- cadmium tin aluminum oxide CdSnAl4O8 (#12): GGA-PBE (remark: doubtful: it includes the strain energy of another functional's geometry) enthalpy of formation -2.1 eV atom⁻¹
- CdZnS2 (P-6m2): rev-vdW-DF2 enthalpy of formation -0.5 eV atom⁻¹
- Ge4SSe3 (Pm): GGA-PBE (remark: doubtful: it includes the strain energy of another functional's geometry) enthalpy of formation -0.2 eV atom⁻¹
- TiTa5Al2C4 (P3m1): LDA enthalpy of formation -0.7 eV atom⁻¹
- PbGeSiS6 (P2): r²SCAN (remark: doubtful: it includes the strain energy of another functional's geometry) enthalpy of formation -0.2 eV atom⁻¹
- aluminum selenide Al4Se3 (#166): rev-vdW-DF2 enthalpy of formation -0.4 eV atom⁻¹
- Cd2SeTe (#115): GGA-PBEsol enthalpy of formation -0.5 eV atom⁻¹
- hafnium titanium oxide HfTi3O8 (#13), P2/c-ordered, unlike-pair fraction 25%: GGA-PBEsol enthalpy of formation -3.3 eV atom⁻¹
- TaSbO5 (#1), P1-ordered, unlike-pair fraction 67%: MACE-MPA-0 (machine-learned potential) enthalpy of formation -2.2 eV atom⁻¹
- SnSi3Ge4 (#115): GGA-PBEsol enthalpy of formation 0.1 eV atom⁻¹
- PbSiO3 (#155): MACE-MPA-0 (machine-learned potential) enthalpy of formation -1.7 eV atom⁻¹; vs experiment: PbSiO3 (P2/c): formation enthalpy -274.97 kcal/mol (298 K, crystalline)
- niobium titanium silicide NbTi3Si4 (#6): r²SCAN+rVV10 (remark: doubtful: it includes the strain energy of another functional's geometry) enthalpy of formation -0.8 eV atom⁻¹
- Pt2GeSi (#11): PET-OMat-S (machine-learned potential) enthalpy of formation -0.6 eV atom⁻¹
- magnesium calcium mercury oxide Mg2CaHgO4 (#160): r²SCAN (remark: doubtful: it includes the strain energy of another functional's geometry) enthalpy of formation -2.2 eV atom⁻¹
- CsKH2 (R-3m): LDA (remark: doubtful: it includes the strain energy of another functional's geometry) enthalpy of formation -0.3 eV atom⁻¹
- Al4Te2SeS (#157): PBE+D3(BJ) enthalpy of formation -0.5 eV atom⁻¹
- AlIn4P2As3 (#5): PET-MAD-S 1.6 (machine-learned potential) enthalpy of formation -0.4 eV atom⁻¹
- zirconium tantalum silicide ZrTa3Si4 (#25): GGA-PBE (remark: doubtful: it includes the strain energy of another functional's geometry) enthalpy of formation -0.3 eV atom⁻¹
- Ta2W2SeTe7 (#6): r²SCAN (remark: doubtful: it includes the strain energy of another functional's geometry) enthalpy of formation -0.3 eV atom⁻¹
- NaPt3B (P6/mmm): PET-OMat-S (machine-learned potential) enthalpy of formation -0.4 eV atom⁻¹
- scandium vanadium carbide ScVC2 (#166): PET-MAD-S 1.6 (machine-learned potential) enthalpy of formation -0.6 eV atom⁻¹
- Sr4Mn6WO16 (I-4m2): PBE+U enthalpy of formation -2.3 eV atom⁻¹
- Nb2O5 (I4/mmm): SevenNet-l3i5+D3(BJ) (machine-learned potential) enthalpy of formation -2.3 eV atom⁻¹; vs experiment: Nb2O5 (phase not stated): formation enthalpy -463.2 kcal/mol (298 K)
- titanium tin sulfide TiSnS4 (#65): PET-OMat-S (machine-learned potential) enthalpy of formation -0.7 eV atom⁻¹
- WZr3Te8 (P-6m2): rVV10 enthalpy of formation -0.5 eV atom⁻¹
- Sc4AlN5 (R-3m): optB86b-vdW (remark: doubtful: it includes the strain energy of another functional's geometry) enthalpy of formation -2.0 eV atom⁻¹
- InGa3Al2As6 (Cm): PET-MAD-S 1.6 (machine-learned potential) enthalpy of formation -0.5 eV atom⁻¹
- magnesium cadmium zinc oxide Mg4CdZnO6 (#164): GGA-PBEsol enthalpy of formation -2.3 eV atom⁻¹
- scandium aluminum nitride ScAlN2 (#166): r²SCAN enthalpy of formation -1.7 eV atom⁻¹
- B2AlN3 (#156): MACE-MPA-0 (machine-learned potential) enthalpy of formation -1.0 eV atom⁻¹
- In6SbBi (#187): PET-MAD-S 1.6 (machine-learned potential) enthalpy of formation 0.1 eV atom⁻¹
- GeO2 (C2/c): LDA (remark: doubtful: it includes the strain energy of another functional's geometry) enthalpy of formation -1.9 eV atom⁻¹; vs experiment: GeO2 (phase not stated): formation enthalpy -580 kJ/mol (298 K)